Task: estimate the r²SCAN result for titanium iridium silicide (TiIrSi) (space group Pnma).
Answer: ρλ along the worst axis 23.9 ×10⁻¹⁶ Ω m²

Q: What does r²SCAN give for Sc8Co2Bi intermetallic (space group C2/m)?
A: The ρλ along the worst axis is 71.1 ×10⁻¹⁶ Ω m².

Task: estimate the r²SCAN result for Hf2CuGa3 intermetallic (space group R-3m).
Answer: ρλ along the worst axis 17.9 ×10⁻¹⁶ Ω m²

Q: What does r²SCAN give for Nb3Ir4Ga intermetallic (space group P4/mmm)?
A: The ρλ along the worst axis is 13.8 ×10⁻¹⁶ Ω m².

Q: What does r²SCAN give for Zr3Pd2Zn (space group P4mm)?
A: The ρλ along the worst axis is 33.0 ×10⁻¹⁶ Ω m² and the degree of transport spin polarisation is -15 %.

Task: estimate the r²SCAN result for Y3Cu4As4O2 (space group I4/mmm).
Answer: ρλ along the worst axis 346 ×10⁻¹⁶ Ω m²

Task: estimate the r²SCAN result for Hf3Ga intermetallic (space group Cmcm).
Answer: ρλ along the worst axis 22.6 ×10⁻¹⁶ Ω m²

Task: estimate the r²SCAN result for La2PtAg intermetallic (space group P4/mmm).
Answer: ρλ along the worst axis 11.1 ×10⁻¹⁶ Ω m²